With PBE, we obtain for L12 Pd3La [#221] a density of states within about 0.2 eV of the Fermi energy of 0.246 states/eV per atom and an average electron speed at the Fermi level of 7.438 10⁵ m/s.
With PBEsol, we obtain for a sheet of ZrSeTe [#156] (1L) a density of states within about 0.2 eV of the Fermi energy of 0.272 states/eV per atom.